Relaxed structures from a DFT study of these cases:
- C on O's site with added H near the interface of amorphous Al2O3 on amorphous InGaZnO4
- C on O's site near the interface of amorphous Al2O3 on amorphous InGaZnO4

They can include metastable forms and reference structures, such as a clean host or a free molecule. Learned potentials proposed many of the starting structures, and made any amorphous part.

A periodic cell (Al52CGa20HIn20O157Zn20, charge +5), relaxed in HSE06:
271
Lattice="11 0 0 0 11 0 0 0 25.6374" pbc="T T T"
Ga 8.316 3.741 0.268
O 7.538 9.446 0.288
O 0.221 9.911 0.254
In 2.579 3.923 0.507
Zn 3.485 0.604 0.643
Zn 6.891 0.224 0.657
O 5.7 7.213 0.774
Ga 5.673 5.273 1.009
In 9.386 9.052 1.046
O 9.01 5.29 1.117
In 10.96 6.125 1.105
In 3.515 7.448 1.087
O 5.78 3.174 1.17
O 1.37 7.721 1.168
O 3.832 5.351 1.363
O 9.11 2.633 1.539
Zn 0.017 2.9 1.635
O 3.057 2.208 1.746
O 3.253 10.003 1.71
O 0.4 0.955 1.752
Zn 1.416 9.661 1.815
O 0.908 4.503 2.264
O 5.831 0.259 2.442
O 9.778 7.531 2.539
O 8.781 10.525 2.521
Ga 5.687 2.098 2.576
O 6.379 5.46 2.775
Zn 8.543 5.807 2.919
O 4.191 7.794 3.041
Ga 10.346 0.278 3.06
Zn 8.749 2.841 3.359
Ga 2.815 2.053 3.531
In 4.242 9.94 3.481
O 0.446 9.754 3.567
O 7.07 2.151 3.831
Zn 4.893 4.68 3.838
In 6.084 7.336 3.778
Ga 10.884 7.976 3.944
O 4.575 2.666 3.98
Ga 1.42 4.9 4.009
O 1.219 6.758 3.956
In 7.364 10.965 4.13
O 9.385 4.387 4.315
O 10.005 1.437 4.443
O 1.605 2.984 4.499
O 5.986 9.378 4.535
O 3.015 0.504 4.551
O 7.93 6.84 4.641
Zn 3.086 7.105 4.565
O 3.202 5.104 4.667
Zn 1.647 10.155 5.067
Zn 10.76 3.155 5.341
O 3.09 8.926 5.256
O 6.111 4.358 5.43
Ga 5.885 2.511 5.494
O 8.707 10.077 5.501
O 5.095 6.905 5.614
In 8.12 4.959 5.821
O 10.585 8.073 5.802
O 6.777 1.005 6.004
O 0.781 4.785 5.981
In 8.463 8.149 6.223
In 9.871 0.523 6.411
In 2.699 3.961 6.47
In 4.82 8.749 6.452
Zn 3.13 0.944 6.56
O 0.752 10.56 6.746
O 4.439 2.57 6.796
Zn 10.989 6.282 6.757
Zn 5.433 5.517 6.906
O 10.037 2.525 7.067
O 9.062 6.309 7.198
O 4.5 10.658 7.306
O 6.865 8.707 7.446
Ga 0.345 8.908 7.414
O 2.032 2.321 7.612
O 7.509 4.056 7.572
In 6.709 10.839 7.694
O 3.621 5.314 7.801
O 1.131 7.373 7.93
O 8.678 0.409 8.171
In 8.187 2.435 8.547
O 4.276 8.282 8.494
Ga 4.524 2.132 8.618
In 0.293 2.99 8.703
Zn 2.789 7.028 8.67
O 10.044 9.079 8.7
O 6.083 5.901 8.8
O 6.241 1.611 8.913
Zn 8.291 5.382 8.855
Ga 4.298 10.015 9.18
In 6.475 7.89 9.443
O 3.648 0.723 9.501
Ga 4.526 5.189 9.463
O 9.416 3.805 9.643
O 0.086 1.215 9.749
O 6.118 10.029 9.726
Zn 1.828 0.671 9.934
O 4.327 3.427 9.957
O 1.485 4.05 10.048
In 9.57 10.917 10.043
O 8.391 6.962 10.072
Ga 9.933 7.942 10.141
O 3.47 6.331 10.442
O 1.65 9.743 10.508
O 8.196 1.397 10.703
Zn 6.337 0.74 10.79
O 3.722 9.211 10.993
Ga 2.845 3.238 11.059
O 0.268 7.004 11.061
O 9.658 9.347 11.321
O 6.04 7.321 11.433
C 2.476 9.35 11.35
O 2.24 1.611 11.725
In 8.974 3.046 11.654
In 0.889 5.104 11.753
Ga 4.292 7.337 11.755
H 0.36 7.526 11.89
Zn 7.796 6.617 12.073
O 5.237 1.225 12.316
O 10.829 3.336 12.448
O 2.818 4.388 12.461
O 8.14 4.761 12.46
Zn 3.587 0.654 12.923
O 10.253 0.441 13
Ga 0.808 1.4 12.962
Ga 9.861 9.429 13.182
O 3.462 7.49 13.32
O 8.409 8.023 13.288
Ga 2.235 9.018 13.35
O 0.473 8.358 13.514
Ga 6.112 1.967 13.734
O 7.932 2.238 13.656
O 0.249 5.602 13.669
O 2.026 10.977 13.786
O 5.89 3.81 13.906
Zn 4.03 4.364 13.901
Al 7.738 4.169 14.084
Al 10.956 3.962 14.286
O 6.443 10.27 14.263
O 0.917 2.46 14.41
Ga 7.188 8.657 14.46
Al 0.471 6.992 14.708
In 9.291 1.042 14.93
O 9.386 9.93 14.901
O 9.331 3.803 15.003
O 7.457 5.666 15.069
O 3.114 9.202 15.053
O 4.144 5.745 15.341
Al 3.725 7.531 15.253
O 5.307 1.497 15.375
O 5.719 7.646 15.357
O 1.989 6.779 15.517
O 3.145 3.486 15.682
Al 2.116 10.489 15.706
Al 6.176 10.994 15.817
Al 5.832 5.78 15.871
O 10.178 7.266 15.858
O 0.721 4.305 16.016
Al 1.363 2.543 16.138
Al 2.422 5.122 16.087
Al 8.588 6.508 16.195
O 7.784 0.475 16.342
O 2.322 1.091 16.311
O 8.031 8.283 16.3
Al 9.879 9.013 16.35
O 0.584 9.731 16.3
Al 4.611 2.802 16.443
O 10.504 1.918 16.546
O 5.748 4.153 16.745
Al 9.653 3.533 16.815
O 5.504 9.791 16.899
Al 6.39 8.203 17.067
O 8.884 5.149 17.291
O 3.944 7.692 17.332
O 8.002 2.869 17.427
O 6.668 6.383 17.448
O 2.762 10.223 17.631
Al 7.201 4.403 17.732
O 2.486 5.271 17.836
Al 7.857 1.212 17.927
Al 4.171 9.33 17.931
O 4.301 2.021 17.96
O 1.55 2.639 18.048
Al 1.038 9.644 18.023
Al 2.656 1.123 18.169
O 10.116 9.144 18.331
Al 2.727 6.911 18.39
O 10.328 3.54 18.547
O 1.357 8.011 18.543
O 6.439 0.554 18.718
Al 10.887 1.812 18.684
Al 1.15 4.343 18.682
O 0.889 0.229 18.809
O 9.326 0.841 18.808
O 6.707 8.496 18.797
O 0.114 5.779 18.879
Al 9.452 5.093 19.246
Al 7.202 6.804 19.271
O 8.952 6.901 19.324
Al 10.71 7.457 19.259
O 7.438 4.822 19.429
Al 5.099 1.558 19.523
Al 9.459 10.293 19.626
O 4.522 9.373 19.691
O 3.344 0.915 19.881
Al 6.351 9.992 19.864
O 3.434 6.761 19.987
O 0.474 1.917 20.442
O 1.88 4.267 20.362
O 5.962 2.846 20.492
O 5.924 6.429 20.45
O 7.992 10.172 20.518
Al 0.972 0.191 20.713
Al 4.819 7.799 20.799
O 5.546 0.394 20.936
Al 6.123 4.657 20.871
O 2.09 9.777 20.866
O 9.761 4.752 20.959
O 0.122 7.503 20.979
O 10.467 10.3 21.022
Al 3.754 10.525 20.98
Al 2.932 5.5 21.115
Al 1.29 3.014 21.488
O 6.171 8.84 21.501
O 4.356 4.609 21.717
Al 6.584 1.697 21.847
Al 0.04 5.813 21.829
Al 1.663 8.186 21.792
O 3.593 8.211 22.067
O 1.79 6.296 22.192
Al 7.589 9.644 22.162
O 8.248 2.366 22.258
Al 8.873 4.212 22.41
O 7.181 4.87 22.355
O 0.957 0.469 22.517
O 2.667 2.453 22.517
O 0.411 3.978 22.639
Al 10.595 10.23 22.847
O 3.841 10.939 22.785
Al 4.114 3.361 22.95
O 7 0.13 23.042
O 9.055 9.084 22.994
O 9.776 5.954 23.106
O 5.581 2.391 23.159
Al 2.423 0.845 23.304
O 0.757 8.866 23.285
Al 4.13 7.932 23.693
Al 5.339 10.841 23.742
Al 6.583 5.773 23.751
O 5.034 6.475 23.78
Al 9.266 7.473 23.772
Al 8.665 1.696 23.86
O 9.979 0.53 24.178
O 9.313 3.54 24.216
O 7.581 7.173 24.242
Al 0.104 3.912 24.332
O 5.348 9.145 24.284
O 4.04 3.454 24.719
O 2.815 8.085 24.83
O 2.092 0.522 24.96
Al 5.697 2.609 25.033
Al 1.021 8.418 25.019
O 6.702 4.611 25.136
O 7.482 1.951 25.184
O 1.02 5.104 25.239
O 10.266 7.656 25.236
Al 6.516 8.203 25.229
O 5.179 0.792 25.26
O 0.587 2.571 25.367
Al 0.39 0.741 25.49

A periodic cell (Al52CGa20HIn20O157Zn20, charge +4, net moment 1 μB), relaxed in HSE06:
271
Lattice="11 0 0 0 11 0 0 0 25.6374" pbc="T T T"
Ga 8.28 3.721 0.283
O 7.511 9.414 0.268
O 0.236 9.866 0.272
In 2.566 3.905 0.45
Zn 6.854 0.186 0.658
Zn 3.485 0.517 0.693
O 5.631 7.172 0.692
Ga 5.652 5.274 1.05
In 10.888 6.09 1.027
In 9.363 9.035 1.027
In 3.529 7.447 1.122
O 5.769 3.198 1.156
O 8.956 5.266 1.155
O 1.354 7.642 1.183
O 3.794 5.317 1.406
O 9.074 2.641 1.588
Zn 10.971 2.839 1.574
O 0.381 0.919 1.746
O 2.996 2.165 1.735
O 3.26 9.86 1.733
Zn 1.397 9.567 1.855
O 0.964 4.435 2.083
O 5.785 0.265 2.401
Ga 5.671 2.095 2.544
O 9.685 7.481 2.521
O 8.764 10.509 2.496
O 6.35 5.567 2.841
Zn 8.371 5.905 2.921
Ga 10.331 0.242 3.066
O 4.18 7.667 3.169
Zn 8.764 2.882 3.434
Ga 2.761 2.041 3.527
O 0.37 9.654 3.547
In 4.204 9.863 3.556
Ga 1.591 4.851 3.723
O 7.056 2.164 3.784
O 4.523 2.699 3.908
Zn 4.924 4.695 3.9
O 1.06 6.574 4.03
Ga 10.723 7.871 3.986
In 7.335 10.896 4.08
In 5.966 7.325 4.28
O 2.881 0.451 4.47
O 10.034 1.399 4.455
O 1.56 3.126 4.497
O 9.432 4.383 4.454
Zn 2.884 7.128 4.523
O 5.957 9.39 4.506
O 3.187 5.149 4.723
O 7.891 6.867 4.88
Zn 1.459 10.066 5.124
O 2.985 8.909 5.261
Ga 5.867 2.508 5.405
Zn 10.774 3.182 5.402
O 6.147 4.347 5.458
O 8.621 10.025 5.545
O 10.576 8.004 5.786
O 6.681 0.942 5.879
In 8.165 5.023 5.955
O 5.003 6.883 6.154
In 9.775 0.484 6.435
Zn 3.219 0.857 6.413
In 2.749 3.933 6.521
In 8.589 8.197 6.55
O 4.368 2.427 6.603
O 0.658 10.601 6.776
O 0.795 4.677 6.898
Zn 0.197 6.503 6.866
O 9.813 2.551 7.008
In 3.932 8.372 7.055
O 1.843 2.142 7.301
Zn 5.561 5.356 7.308
O 9.182 6.315 7.387
O 4.291 10.492 7.446
In 6.529 10.795 7.538
O 7.324 4.268 7.734
O 1.781 7.691 7.657
O 6.989 8.81 7.857
Ga 0.837 9.259 8.034
O 8.578 0.346 8.19
O 4.01 4.437 8.192
In 8.135 2.46 8.447
In 0.187 3.363 8.498
O 6.16 1.645 8.583
Ga 4.567 2.631 8.56
Zn 1.738 0.964 8.815
O 10.208 8.975 8.819
Zn 8.244 5.531 9.007
O 5.996 6.129 9.201
O 4.132 8.362 9.17
O 2.006 10.078 9.272
Ga 3.89 10.303 9.325
Zn 2.308 7.343 9.518
O 0 1.366 9.59
O 9.338 3.864 9.568
O 3.554 1.317 9.666
In 6.31 8.147 9.723
In 9.547 10.873 10.082
O 1.465 3.414 10.171
Ga 4.852 5.115 10.229
O 5.582 10.302 10.195
O 8.305 7.014 10.321
Ga 10.034 7.77 10.291
O 5.002 3.296 10.355
O 0.57 6.743 10.361
Zn 6.202 1.185 10.531
O 8.098 1.464 10.551
O 3.312 6.197 10.723
Ga 0.597 1.92 11.326
Ga 3.639 2.394 11.396
O 9.626 9.196 11.395
In 8.9 3.039 11.532
In 1.474 5.063 11.45
O 10.472 0.553 12.016
O 5.537 5.661 11.988
Ga 4.405 7.085 12.025
O 5.799 8.343 12.006
Zn 7.602 6.33 12.102
O 5.063 1.247 12.221
O 2.152 1.374 12.215
O 10.804 3.334 12.246
O 3.093 3.901 12.344
Zn 5.099 10.221 12.264
O 8.093 4.555 12.494
Ga 10.546 9.899 12.853
O 0.639 5.493 13.329
O 0.844 8.558 13.254
Ga 2.587 9.316 13.336
O 3.377 7.556 13.38
Zn 4.428 4.61 13.484
C 2.021 1.297 13.629
O 7.852 1.994 13.644
Ga 5.99 1.786 13.741
O 8.077 7.381 13.653
Ga 6.641 8.405 13.889
H 3.009 1.503 14.045
O 5.907 3.566 13.994
Al 0.106 3.868 13.975
O 1.633 10.991 13.954
Al 7.696 3.922 14.084
O 6.218 10.198 14.062
O 1.117 2.191 14.179
Al 0.718 7.011 14.24
O 9.637 10.155 14.432
O 9.454 3.646 14.723
In 9.254 1.146 14.981
O 7.309 5.372 15.079
O 3.138 9.264 15.13
O 4.113 5.665 15.196
O 10.259 7.285 15.164
Al 3.643 7.504 15.315
O 5.662 7.597 15.301
O 5.292 1.373 15.428
O 1.959 6.734 15.431
Al 8.632 6.559 15.479
O 0.708 4.189 15.728
Al 9.881 8.951 15.732
Al 6.156 10.87 15.748
O 3.084 3.381 15.768
Al 2.415 5.048 15.948
Al 5.745 5.733 15.903
Al 1.992 10.382 15.853
Al 1.426 2.5 16.085
O 8.252 8.26 16.198
O 7.793 0.309 16.263
O 2.265 0.998 16.346
O 10.579 1.937 16.427
Al 4.601 2.765 16.446
O 0.423 9.64 16.363
Al 9.807 3.659 16.594
O 5.699 4.128 16.803
O 5.537 9.669 16.84
O 8.991 5.275 16.888
Al 6.646 8.212 16.976
O 8.091 2.864 17.107
O 3.821 7.604 17.239
O 6.611 6.41 17.39
Al 7.357 4.471 17.451
O 2.353 5.239 17.715
O 2.68 10.101 17.655
Al 7.86 1.236 17.796
Al 4.148 9.226 17.84
O 4.253 1.954 17.953
O 1.516 2.625 18.02
Al 0.874 9.564 18.125
Al 2.605 1.068 18.184
Al 2.647 6.842 18.347
O 10.318 3.594 18.406
O 6.457 0.572 18.632
Al 10.874 1.837 18.635
O 1.305 7.924 18.559
O 9.307 0.885 18.739
Al 1.163 4.31 18.714
O 6.83 8.503 18.733
O 10.186 9.132 18.712
O 0.872 0.24 18.797
O 0.164 5.731 19.135
Al 7.229 6.753 19.147
O 7.532 4.743 19.22
Al 9.458 5.042 19.285
O 8.96 6.806 19.345
Al 10.658 7.46 19.36
Al 5.095 1.518 19.481
O 4.539 9.303 19.606
Al 9.436 10.377 19.688
Al 6.366 9.962 19.791
O 3.306 0.866 19.888
O 3.462 6.689 19.906
O 1.985 4.172 20.333
O 5.964 6.36 20.34
O 0.453 1.948 20.411
O 5.983 2.797 20.468
O 7.949 10.26 20.536
Al 0.959 0.216 20.714
Al 4.843 7.734 20.731
Al 6.144 4.605 20.785
O 2.034 9.749 20.849
O 5.528 0.34 20.87
Al 3.735 10.447 20.94
O 9.725 4.643 20.983
Al 2.959 5.463 21.068
O 0.034 7.519 21.092
O 10.405 10.453 21.108
O 6.19 8.772 21.435
Al 1.331 2.976 21.479
O 4.391 4.585 21.673
Al 6.577 1.633 21.823
Al 0.02 5.769 21.797
Al 1.626 8.167 21.784
O 3.597 8.194 22.003
O 1.794 6.268 22.111
Al 7.569 9.616 22.135
O 8.232 2.314 22.277
O 7.161 4.831 22.313
Al 8.832 4.154 22.418
O 0.983 0.502 22.528
O 2.704 2.432 22.519
O 0.457 3.961 22.612
O 3.841 10.895 22.755
Al 4.144 3.353 22.916
Al 10.594 10.247 22.869
O 6.958 0.085 23.029
O 9.038 9.068 22.985
O 5.584 2.353 23.145
O 9.762 5.901 23.103
Al 2.458 0.828 23.308
O 0.77 8.885 23.3
Al 4.107 7.897 23.649
Al 6.563 5.742 23.713
O 5.018 6.445 23.686
Al 9.254 7.444 23.728
Al 5.316 10.811 23.737
Al 8.663 1.67 23.879
O 9.98 0.501 24.21
O 9.309 3.499 24.221
O 7.566 7.142 24.213
Al 0.101 3.878 24.289
O 5.323 9.112 24.258
O 4.052 3.462 24.691
O 2.809 8.029 24.825
O 2.122 0.475 24.968
Al 5.687 2.598 25.017
Al 1.026 8.386 25.016
O 6.691 4.604 25.124
O 7.469 1.927 25.196
O 0.989 5.097 25.173
O 10.247 7.638 25.211
Al 6.496 8.172 25.194
O 5.15 0.774 25.254
O 0.601 2.536 25.33
Al 0.418 0.697 25.49

A periodic cell (Al52CGa20HIn20O157Zn20, charge +3), relaxed in HSE06:
271
Lattice="11 0 0 0 11 0 0 0 25.6374" pbc="T T T"
Ga 8.283 3.719 0.298
O 7.52 9.403 0.255
O 0.237 9.863 0.273
In 2.56 3.897 0.444
Zn 6.864 0.166 0.683
Zn 3.491 0.512 0.702
O 5.653 7.163 0.704
In 10.894 6.086 1.011
In 9.368 9.024 1.019
Ga 5.651 5.263 1.07
In 3.54 7.443 1.111
O 5.782 3.179 1.177
O 8.964 5.264 1.157
O 1.36 7.638 1.169
O 3.792 5.316 1.384
O 9.066 2.642 1.604
Zn 10.962 2.838 1.562
O 0.37 0.921 1.736
O 2.994 2.159 1.733
O 3.265 9.848 1.727
Zn 1.402 9.559 1.851
O 0.969 4.426 2.063
O 5.78 0.246 2.403
O 9.696 7.473 2.507
O 8.758 10.512 2.475
Ga 5.69 2.073 2.566
O 6.354 5.538 2.856
Zn 8.4 5.868 2.948
Ga 10.325 0.234 3.063
O 4.189 7.654 3.154
Ga 2.77 2.025 3.526
Zn 8.77 2.845 3.462
O 0.371 9.649 3.531
In 4.204 9.845 3.558
Ga 1.608 4.838 3.701
O 7.069 2.103 3.818
O 4.535 2.664 3.923
Zn 4.96 4.654 3.947
O 1.075 6.561 3.994
Ga 10.736 7.86 3.971
In 7.342 10.866 4.109
In 5.973 7.302 4.273
O 10.047 1.407 4.446
O 9.425 4.384 4.439
O 2.871 0.432 4.46
O 1.565 3.118 4.482
Zn 2.898 7.105 4.509
O 5.964 9.361 4.487
O 3.202 5.129 4.702
O 7.902 6.846 4.87
Zn 1.449 10.041 5.124
O 2.98 8.886 5.241
Zn 10.786 3.199 5.41
Ga 5.875 2.447 5.45
O 6.179 4.286 5.478
O 8.706 10.005 5.477
O 10.599 7.985 5.767
O 6.682 0.878 5.937
In 8.18 5.015 5.971
O 4.998 6.854 6.139
In 9.762 0.489 6.438
Zn 3.193 0.841 6.414
In 2.755 3.919 6.507
In 8.613 8.198 6.534
O 4.357 2.396 6.61
O 0.651 10.598 6.764
O 0.791 4.661 6.866
Zn 0.216 6.501 6.877
O 9.795 2.562 6.998
In 3.935 8.358 7.041
O 1.826 2.142 7.303
Zn 5.574 5.361 7.341
O 9.217 6.311 7.382
O 4.242 10.475 7.417
O 1.778 7.689 7.652
In 6.492 10.784 7.664
O 7.341 4.311 7.761
O 7.002 8.764 7.788
Ga 0.839 9.264 8.032
O 3.998 4.443 8.148
O 8.58 0.347 8.199
In 8.136 2.477 8.461
In 0.196 3.36 8.492
O 6.168 1.719 8.603
Ga 4.562 2.661 8.58
Zn 1.762 0.97 8.831
O 10.208 8.973 8.809
Zn 8.296 5.551 9.021
O 5.997 6.141 9.228
O 4.123 8.351 9.158
O 2.004 10.08 9.266
Ga 3.895 10.281 9.314
Zn 2.321 7.359 9.524
O 0.015 1.376 9.582
O 9.357 3.862 9.575
O 3.576 1.304 9.68
In 6.337 8.164 9.703
O 5.73 10.297 9.877
In 9.561 10.89 10.091
O 1.482 3.43 10.166
Ga 4.873 5.158 10.3
O 8.332 7.037 10.33
Ga 10.064 7.797 10.309
O 4.955 3.345 10.364
O 0.586 6.749 10.357
Zn 6.219 1.106 10.539
O 8.103 1.466 10.551
O 3.324 6.224 10.743
Ga 0.606 1.964 11.314
Ga 3.645 2.403 11.417
O 9.722 9.239 11.407
In 1.5 5.084 11.462
In 8.905 3.026 11.551
O 10.451 0.63 12.021
O 5.543 5.724 12.029
Ga 4.4 7.165 12.043
O 5.789 8.426 11.973
Zn 7.591 6.341 12.098
O 5.081 1.237 12.182
O 2.131 1.399 12.234
O 10.813 3.382 12.23
O 3.095 3.908 12.368
Zn 4.748 10.239 12.443
O 8.088 4.561 12.484
Ga 10.646 9.982 12.872
O 0.887 8.585 13.246
Ga 2.67 9.307 13.233
O 0.66 5.508 13.341
O 3.328 7.413 13.425
Zn 4.414 4.663 13.502
C 1.968 1.296 13.645
O 7.839 2.003 13.636
Ga 5.982 1.772 13.725
O 8.032 7.403 13.652
Ga 6.599 8.453 13.841
O 1.524 0.017 13.962
O 5.883 3.561 13.96
Al 0.11 3.884 13.965
H 2.958 1.463 14.076
Al 7.672 3.92 14.066
O 6.186 10.239 14.082
O 1.098 2.234 14.195
Al 0.75 7.044 14.225
O 9.642 10.196 14.412
O 9.452 3.622 14.703
In 9.254 1.179 14.982
O 7.289 5.369 15.064
O 10.246 7.311 15.094
O 3.094 9.245 15.109
O 4.085 5.654 15.255
Al 3.602 7.495 15.304
O 5.65 7.609 15.287
O 5.283 1.393 15.429
Al 8.614 6.589 15.412
O 1.918 6.734 15.486
O 0.675 4.192 15.743
Al 9.864 8.964 15.683
O 3.059 3.389 15.81
Al 1.944 10.373 15.794
Al 6.147 10.891 15.76
Al 5.732 5.748 15.899
Al 2.376 5.054 15.98
Al 1.42 2.5 16.096
O 8.251 8.276 16.181
O 7.788 0.337 16.265
O 2.241 0.979 16.343
O 0.39 9.633 16.363
O 10.579 1.949 16.468
Al 4.593 2.776 16.45
Al 9.844 3.708 16.565
O 5.706 4.129 16.797
O 9.003 5.308 16.822
O 5.532 9.681 16.85
Al 6.645 8.222 16.955
O 8.12 2.89 17.103
O 3.805 7.601 17.246
Al 7.379 4.496 17.404
O 6.611 6.419 17.374
O 2.651 10.079 17.659
Al 7.859 1.267 17.792
O 2.258 5.253 17.751
Al 4.132 9.227 17.823
O 4.245 1.942 17.951
O 1.521 2.618 18.029
Al 0.853 9.551 18.114
Al 2.592 1.046 18.174
O 10.359 3.673 18.392
Al 2.635 6.848 18.353
O 1.245 7.88 18.55
O 6.462 0.59 18.633
Al 10.874 1.847 18.595
O 9.299 0.922 18.749
O 6.849 8.499 18.723
O 10.176 9.146 18.75
O 0.853 0.234 18.788
Al 1.178 4.28 18.803
Al 7.241 6.741 19.12
O 7.535 4.748 19.183
Al 9.436 4.998 19.34
O 8.993 6.767 19.297
Al 10.645 7.484 19.418
Al 5.087 1.519 19.481
O 0.223 5.681 19.531
O 4.542 9.299 19.594
Al 9.434 10.414 19.695
Al 6.368 9.96 19.778
O 3.291 0.851 19.888
O 3.483 6.678 19.892
O 2.106 4.088 20.344
O 5.986 6.357 20.334
O 0.463 1.968 20.384
O 5.971 2.8 20.48
O 7.944 10.27 20.534
Al 0.961 0.229 20.695
Al 4.852 7.729 20.717
Al 6.134 4.607 20.804
O 2.024 9.743 20.843
O 5.52 0.336 20.864
Al 3.731 10.432 20.937
O 9.616 4.545 21.002
Al 2.97 5.458 21.064
O 10.966 7.614 21.146
O 10.395 10.504 21.117
O 6.197 8.767 21.424
Al 1.37 2.938 21.488
Al 10.995 5.751 21.646
O 4.407 4.608 21.708
Al 6.569 1.621 21.83
Al 1.6 8.174 21.79
O 1.765 6.286 22.036
O 3.605 8.188 21.992
Al 7.572 9.613 22.13
O 8.211 2.298 22.302
O 7.129 4.819 22.341
O 0.999 0.531 22.51
O 2.735 2.42 22.545
Al 8.794 4.139 22.461
O 0.479 3.957 22.572
O 3.846 10.873 22.759
Al 4.161 3.357 22.934
Al 10.599 10.26 22.864
O 6.952 0.071 23.027
O 9.771 5.889 23.043
O 9.042 9.07 22.98
O 5.585 2.336 23.159
Al 2.471 0.816 23.314
O 0.79 8.922 23.31
Al 4.111 7.906 23.642
Al 6.556 5.739 23.737
O 5.019 6.455 23.716
Al 9.274 7.428 23.69
Al 5.319 10.803 23.746
Al 8.665 1.661 23.892
O 9.99 0.502 24.208
O 9.313 3.5 24.224
Al 0.114 3.891 24.249
O 7.583 7.131 24.204
O 5.331 9.105 24.262
O 4.069 3.462 24.707
O 2.813 8.032 24.816
O 2.126 0.47 24.972
Al 5.694 2.582 25.036
Al 1.03 8.389 25.013
O 6.694 4.596 25.143
O 7.476 1.916 25.208
O 0.997 5.1 25.152
O 10.259 7.629 25.185
Al 6.506 8.156 25.19
O 5.155 0.762 25.263
O 0.603 2.543 25.312
Al 0.423 0.699 25.491
